Computed values

Ta4WV [P4/mmm] | HSE | compression modulus 217 GPa
HfCoGe2 [P4/nmm] | LDA (VWN) | mean density of states in a window of roughly ±0.2 eV centred on EF 0.531 states/eV per atom
Ba2Sr2ZnAu [P-4m2] | WC | cell volume per atom 36.7 Å³/atom
LuAsS2 [Cm] | GGA-PBEsol | lowest zone-center optical phonon frequency (negative if imaginary) 54.75 cm⁻¹
LaPtGe2Si [I4mm] | GGA-PBEsol | bulk resistivity at room temperature 18.5 μΩ cm
BaAuSn [P-6m2] | WC | formation energy from the elements -0.72 eV atom⁻¹
V6WPt [I4/mmm] | HSE | lowest zone-center optical phonon frequency (negative if imaginary) 128.4 cm⁻¹
ordered In0.2Ga0.8P [Imm2] | HSE | harmonic mean of the directional hole effective masses 0.267 mₑ
Ba2PtH4 [I4/mmm] | HSE | formation energy from the elements -0.67 eV atom⁻¹
CuInGa4Te8 [P-42m] | r²SCAN (remark: doubtful) | harmonic mean of the directional hole effective masses 0.264 mₑ
PbRhCl6 [R-3m] | GGA-PBEsol | lowest zone-center optical phonon frequency (negative if imaginary) -26.68 cm⁻¹
AgCuMgSnTe4 [I-4] | EV93 | calculated min. direct gap 0.363 eV
GdOF [R-3m] | HSE | largest on-site spin moment 6.875 Bohr magnetons
TaPdRhAl [I4/mmm] | optB88-vdW | cell volume per atom 15.0 Å³/atom
KHBr2 [R-3m] | r²SCAN | harmonic mean of the directional hole effective masses 1.523 mₑ
CoNiCu [Imm2] | EAM (force field) | Voigt–Reuss–Hill shear modulus 71.33 GPa | isotropic Young's modulus in the Voigt–Reuss–Hill (VRH) scheme 186.6 GPa | ν_VRH 0.308 | longitudinal sound velocity vl (polycrystalline) 5.374 km s⁻¹ | transverse sound velocity vt of the polycrystalline aggregate 2.830 km s⁻¹ | ΘD (elastic) 420.3 K